Computed values

RPBE//r²SCAN+rVV10 gives the etch step (*Ge)GeBr3 + HCl(g) → *GeH + GeBr3Cl(g) (HCl breaking the last Ge-Ge back bond; once the site has reacted with 2 Br2) on (2×1) Ge(100) with one bromine atom chemisorbed on each atom of the surface dimers (periodic slab with a lateral area of 1.28 nm²) (remark: not checked against measurements; includes the strain of a crowded layer) an adsorption energy before reaction (negative if bound) of 0.03 eV.

HSE06-D3(BJ)//r²SCAN+rVV10 with a ωB97M-V cluster correction predicts that the reaction Ge-O-H* + InMe3 → Ge-O-InMe2* + CH4 (next cycle's ligand exchange; following O-H* + GeCl4 → O-GeCl3* + HCl and then O-GeCl3* + H2O → O-GeCl2(OH)* + HCl and then O-GeCl2(OH)* + H2O → O-GeCl(OH)2* + HCl and then O-GeCl(OH)2* + H2O → O-Ge(OH)3* + HCl; the grafted Ge is bonded to one O of the surface) on (101) surface of α-cristobalite SiO₂ with 4.9 Q³ silanols per nm² (periodic cell with a 1.63 nm² cross section) (remark: not checked against measurements) has an adsorption energy before reaction (negative if bound) of -0.94 eV, a reaction energy (from the separated reactants to the separated products) of -1.59 eV, a reaction energy (from the separated reactants to the adsorbed products, before desorption) of -1.74 eV and a desorption energy of the gaseous product of 0.15 eV.